Calculated properties

Compound & Symmetry & Functional & Remark & Average electron effective mass [m_0] \\
\hline
ordered Ga$_{0.6}$Al$_{0.4}$As$_{0.6}$P$_{0.4}$ & Cm & PBE+D3(BJ) & doubtful & 0.10 \\
ordered Sn$_{0.5}$Si$_{0.25}$Ge$_{0.25}$O$_2$ & Pmmm & GGA-PBEsol & - & 0.22 \\
Cs$_3$Bi$_2$AsF$_{18}$ & P-3 & PBEsol+D3(BJ) & - & 1.62 \\
AlInO$_3$ & R3c & PBEsol+D3(BJ) & - & 0.29 \\